Computed values

Sn2CdMgO6 (R3) by PBE → reciprocal of the direction-averaged inverse hole effective mass 2.366 m_0, Voigt–Reuss–Hill shear modulus 56.50 GPa, E_VRH 148.3 GPa, elastic stiffness constant C11 256.0 GPa, elastic stiffness constant C12 119.5 GPa
Cu3CsS2 (P-3m1) by r2SCAN → reciprocal of the direction-averaged inverse hole effective mass 0.691 m_0
AlGa3In2N6 (Cm), +3% (001) biaxial strain, out-of-plane dimension fixed by LDA → reciprocal of the direction-averaged inverse hole effective mass 0.296 m_0
ZrGeSi2O8 (Pm) by PBEsol → reciprocal of the direction-averaged inverse hole effective mass 1.665 m_0
strontium aluminum tantalate (Sr2AlTaO6) (P4/mmm), (110)-plane biaxial strain: +1.5% by r2SCAN (remark: doubtful) → reciprocal of the direction-averaged inverse hole effective mass 1.281 m_0
Cu7AuO4 (P2/m) by PBE (remark: doubtful: the gap is so narrow that the bands may be inverted) → reciprocal of the direction-averaged inverse hole effective mass 0.470 m_0
Cu2AlGaO4 (Imm2) by r2SCAN (remark: doubtful) → reciprocal of the direction-averaged inverse hole effective mass 2.157 m_0
high quartz (silicon(IV) oxide) by PBEsol (remark: doubtful) → reciprocal of the direction-averaged inverse hole effective mass 2.961 m_0